Simulation summary

| Crystal | Symmetry | System | Method | Remark | Substitution energy [eV] |
|---|---|---|---|---|---|
| AgGaSTe | I2₁2₁2₁ | Bi_Te, 1 in 8 | PBEsol | - | 1.25 |
| TiRh₂Ni | P4/mmm | Pd_Ni, 1 in 8 | SevenNet-0 (machine-learned potential) | - | -0.24 |
| Mo₃Al₈ | C2/m | Au_Mo (11-fold site), 1 in 9 | r²SCAN+SOC | - | 1.14 |
| Hf3Pd4Bi2Sb2 | Fmm2 | Sc substituting for Hf (site 2 of 2), 1 in 9 | HSE06 | - | -0.57 |
| IrO₂ | Pa3̄ | Br_O, 1 in 16 | HSE06 | doubtful: it includes the strain energy of another functional's geometry | 4.62 |
| InGa4Sb5 | I-4 | Hg substituting for Ga, 1 in 12 | r²SCAN+rVV10 | doubtful: it includes the strain energy of another functional's geometry | 1.04 |
| Al2Ge2O7 | P21/m | In substituting for Ge (site 1 of 2), 1 in 8 | MACE-MPA-0 (machine-learned potential) | - | 1.26 |
| Ta₃Ti₂VC₆ | P1̄ | Nb_Ta (site 2 of 2), 1 in 6 | r2SCAN | - | 0.17 |
| Ti₂NiB₂ | P4/mbm | Pd_Ni, 1 in 8 | HSE06 | doubtful: it includes the strain energy of another functional's geometry | 0.08 |
| Mg₂SiO₄ | Fd3̄m | Ir_Si, 1 in 4 | GAM | doubtful: it includes the strain energy of another functional's geometry | 9.08 |
| Cu₄Zn₄Al | I4/mmm | Hg_Zn, 1 in 12 | r2SCAN | - | 0.98 |
| VFe4AlSi2 | R-3m | Zr substituting for V, 1 in 4 | MS-PBEl | doubtful: it includes the strain energy of another functional's geometry | 1.37 |